Calculated properties

According to LDA on r2SCAN+rVV10 geometries, a free-standing 6-cation-layer film of hexagonal P-3m1 La2O3 with (0001) faces (indexed on a 3.9 × 3.9 × 6.1 Å cell, 2×2 cell, bare, doped with 1 Hf for La and 1 N for O per 53 Å² cell, dopants in the second cation layer) (remark: not checked against measurements) has a solution energy (taking up monoclinic HfO2 and NH3 and giving off hexagonal La2O3 and H2O) of 3.370 eV per Hf and a change in the vacuum level difference across the slab relative to the undoped slab (surface closer to the dopants minus surface farther away) of 0.14 eV.